DFT results

PET-OMat-S (machine-learned potential) predicts that LaYSc8Ga2N12 (space group C2/m) has a formation enthalpy of -1.43 eV per atom.